DFT results

TiSiC2 (space group P-4m2) by PET-MAD-S 1.6 (machine-learned potential) -> formation energy -0.21 eV per atom